First-principles data

PBEsol run on (110) AuAg4Zn4 surface (I4/mmm), 18.6-Å-thick slab finished: electronic density of states near the Fermi level (within about 0.2 eV) = 0.297 states/eV per atom
HSE06 run on (100) LaPdGeP surface (P4/nmm), 8.3-Å-thick slab finished: electronic density of states near the Fermi level (within about 0.2 eV) = 0.324 states/eV per atom
mBEEF run on HoNi2B2C (I4/mmm) finished: electronic density of states near the Fermi level (within about 0.2 eV) = 0.670 states/eV per atom, electron spin polarization in an energy window around EF = -36.56 %, maximum spin magnetic moment on a single atom = 3.731 Bohr magnetons
HSEsol run on MgYAl4, (100)-oriented film, ~9 Å thick ({11-20} of the parent hexagonal lattice), outermost Mg replaced by Ag finished: electronic density of states near the Fermi level (within about 0.2 eV) = 0.400 states/eV per atom
HSE06 run on ScHfP2 (I41/amd) finished: electronic density of states near the Fermi level (within about 0.2 eV) = 0.284 states/eV per atom
BLYP run on (110) MgSc2Ir surface (Fm-3m), 4.7-Å-thick slab finished: electronic density of states near the Fermi level (within about 0.2 eV) = 1.365 states/eV per atom
HSE06 run on (11-20) Bi2SbTe surface (R-3m), 13.8-Å-thick slab (remark: doubtful) finished: electronic density of states near the Fermi level (within about 0.2 eV) = 0.226 states/eV per atom
r2SCAN run on (101) V4MoMn5 surface (P4/mmm), 11.2-Å-thick slab finished: electronic density of states near the Fermi level (within about 0.2 eV) = 0.609 states/eV per atom